short-circuited W(110)/Pca2_1-Hf$_{0.5}$Zr$_{0.5}$O$_{2}$(001)/W(110) heterostructure, bcc tungsten constrained to the film's in-plane cell, ordered alloy 8 cationic layers thick, one domain, sharp interfaces, 1/2 surplus nitrogen per outer-layer cation on the top-electrode side, polarization defined against cubic fluorite and pointing away from that side | LDA on r2SCAN+rVV10 geometries (remark: not checked against measurements) | out-of-plane electric field in the film (negative if it opposes the polarization) 0.4 MV/cm
wurtzite AlN(0001) film sandwiched between O-terminated RuO$_{2}$(101) electrodes under short-circuit conditions, single-domain slab with 8 cation planes, rutile-structured RuO$_{2}$ strained to match it | LDA on r2SCAN+rVV10 geometries (remark: not checked against measurements; an electrode reconstructed; an interface reacted) | out-of-plane electric field in the film (negative if it opposes the polarization) -7.1 MV/cm